Computed values

Au$_{4}$Y$_{4}$Si$_{3}$Ge (space group Cm) | PET-OMAD-S (machine-learned potential) | transverse speed of sound in a polycrystal: 2.268 km/s | elastic Debye temperature: 278.0 K
Au$_{8}$Cr (space group I4/mmm) | DFT (PBEsol) | transverse speed of sound in a polycrystal: 1.221 km/s | elastic Debye temperature: 161.3 K
AlMoVNb (space group Ama2) | PET-OMAD-S (machine-learned potential) | transverse speed of sound in a polycrystal: 3.148 km/s | elastic Debye temperature: 423.7 K
Ti4Nb3WCu4 (space group I4mm) | PET-OMat-S (machine-learned potential) | transverse speed of sound in a polycrystal: 2.334 km/s | elastic Debye temperature: 313.9 K